Calculated properties

Task: estimate the r2SCAN meta-GGA result for an extra Co atom in amorphous HfAl2O5 (charge +2, mean over cells' lowest sites) (remark: this method missed its lab check; a learned potential made the glass).
Answer: distance from Co to its nearest atom 1.92 Å

Q: What does rev-vdW-DF2 give for the band of the bend of OH bonded to Si (mixed with the motion of the slab's own bonds; Si-O stretch of OH bonded to Si; the lower in wavenumber of 2 such; 2 modes per cell) at the reacting site after the step O-H* + HfCl4 → O-HfCl3* + HCl on α-cristobalite SiO2(101) with 4.9 single silanols per nm² (1.6 nm² cell) (remark: such values missed their lab check in r2SCAN+rVV10; the product may have lower forms; less sure, as it couples to atoms that were held)?
A: The harmonic wavenumber (intensity-weighted mean) is 847 cm-1.

Q: What does harmonic transition-state theory on optB88-vdW//rev-vdW-DF2 give for the reaction Ru(CH2CHCHCH2)(PhEt)* → Ru(CH2CHCHCH)(PhEt)* + H* on Ru(0001) (PhEt: ethylbenzene) (remark: the same calculation in rev-vdW-DF2 missed its lab check on barriers; a bond is so stretched that an adsorbate may be little more than its pieces)?
A: The log10 of the forward rate constant in s⁻¹ (200 °C) is 7.9, the log10 of the forward rate constant in s⁻¹ (300 °C) is 8.8 and the log10 of the forward rate constant in s⁻¹ (400 °C) is 9.3.

Task: estimate the DFT (PBEsol) result for antipolar orthorhombic (Pbca) Hf0.5Zr0.5O2 with La on 9.38% of the cation sites and P on 9.38% of the cation sites (stress-free, one quasi-random Hf13Zr13La3P3O64 cell) (remark: not checked against measurements).
Answer: energy relative to the monoclinic phase 36.3 meV per formula unit

Q: What does RPBE//r2SCAN+rVV10 give for the reaction O-H* + O-SiH(NMe2)2* → (O)2SiH(NMe2)* + HNMe2 (later ligand exchange; following O-H* + SiH(NMe2)3 → O-SiH(NMe2)2* + HNMe2; the grafted Si is bonded to one O of the surface) on hydroxylated monoclinic HfO₂(-111), with 2.3 terminal OH and 2.3 bridging OH per nm² (1.31 nm² cell) (remark: r2SCAN+rVV10 missed its lab check on barriers; a higher saddle may lie on the way; other bonds change too)?
A: The activation barrier is 1.14 eV.

Task: estimate the r2SCAN meta-GGA result for SiGe (F-43m) with Zn on 6.25% of the Ge sites (1.5×10²¹ cm⁻³) (ordered alloy, periodic array of neutral dopants, at the undoped r2SCAN lattice, no spin-orbit coupling) (remark: not checked against measurements).
Answer: energy of the conduction valley at L relative to the band edge (undoped host) 0.421 eV and change on doping in the energy of the conduction valley at L relative to the band edge 0.039 eV

Task: estimate the result of a mean-field microkinetic model on rev-vdW-DF2 (worse than guessing on published processes) for CoSi₂-on-CoSi₂(111) thermal ALD (Si-terminated starting surface, CoH(PF₃)₄ pulse then SiH₃N(CH₃)₂ pulse) (doses: 10 Pa for 2 s then 100 Pa for 10 s, with 5 s purges) (remark: this model missed its lab check; growth from the precursor alone may be false; saturation is unsure, as dense layers rebuild the surface; no growth of CoSi2, with solid C favoured; that may be false, as this functional puts deposition too far uphill).
Answer: net Co growth per cycle (300 °C) 0.0075 atoms/nm² and net Si growth per cycle (300 °C) 0.015 atoms/nm²

Task: estimate the r2SCAN-D4//ωB97X-D3(BJ) result for the gas-phase ligand exchange Pt(CH3)Cl(CO)2 + Al(CH3)3 → Pt(CH3)2(CO)2 + Al(CH3)2Cl (remark: not checked against measurements).
Answer: activation enthalpy at 298 K (from separated reactants, singlet path) -23.8 kJ/mol